First-principles data

Measurements on Ni (Fm-3m) find a work function of 5.03 eV (Richardson plot, bulk metal, thermionic emission). Calculations on the (0001) hcp Ni surface in P6₃/mmc, no. 194 (16.1 Å thick layer) with DFT (PBEsol) yield a vacuum work function of 5.24 eV.
With DFT (PBE), we obtain for tellurium-site iodine (ITe) (site 3 of 3) in ordered WSe₀.₅Te₁.₅ in P3m1, no. 156 (1-in-12 replacement) (remark: doubtful: it includes the strain energy of another functional's geometry) a substitutional energy of 1.17 eV.